Calculated properties

GaSCl in R3m / HSE06+D3 / V/N 23.9 Å³ per atom
Mg2Al6N in Fm-3m / DFT (PBEsol) / V/N 16.0 Å³ per atom